First-principles data

Within r²SCAN, TaYB<sub>4</sub> [P6/mmm, No. 191] is found to have a mean atomic volume of 10 Å³/atom.

Within r²SCAN, Tm<sub>26</sub>S<sub>33</sub> [Cm, No. 8] is found to have a mean atomic volume of 22 Å³/atom.

Within r2SCAN+rVV10, SnNiMg [F-43m, No. 216] is found to have a mean atomic volume of 18 Å³/atom.

Within r2SCAN+rVV10, Cu3TaTe4 [P-43m] is found to have a mean atomic volume of 26 Å³/atom.

cubic FeCsO<sub>2</sub> was studied in r2SCAN+U, where its mean atomic volume equals 19 Å³/atom.

Ag3Zn3In [I4mm] was studied in r²SCAN, where its mean atomic volume equals 17 Å³/atom.

Within r2SCAN+rVV10, K6LiCoTa4O12F6 [P-3m1] is found to have a mean atomic volume of 12 Å³/atom.

Ag<sub>2</sub>Zn<sub>2</sub>FeP<sub>3</sub>O<sub>12</sub> [C2/c, No. 15] was studied in r2SCAN+U, where its mean atomic volume equals 11 Å³/atom.